Simulation summary

## Si(001)-(2×1) slab with the remaining surface sites passivated by hydrogen, band of the scissor of BH2 bonded to Ge and Si (one mode per cell) at the reacting site after the step BH3(g) → BH2* + H* (at the two atoms of one dimer (bare Si and bare Ge)), simulation cell of 2.4 nm²
rev-vdW-DF2 results
remark: the product may have lower forms
harmonic frequency: 1049 1/cm

## single Fe adatom on free-standing monolayer h-BN containing a B monovacancy with its 3 edge atoms substituted by O
RPBE on r2SCAN+rVV10 geometries results
remark: the same calculation in r2SCAN+rVV10 missed its lab check
E<sub>ads</sub> at the most favorable site, referenced to the isolated atom, positive for binding: -0.06 eV
saddle-point energy for permeation relative to the free atom: 1.82 eV
energy relative to an adatom on the pristine sheet at its deepest site: -0.09 eV
transition-state energy of through-layer migration, adatom on the pristine layer as reference: 1.67 eV